## ordered Mg0.5Zn0.5O (P3m1)
LDA (VWN) results
remark: doubtful: it includes the strain energy of another functional's geometry
energy difference ΔE with respect to the Pmn21 phase: 0.40 meV per atom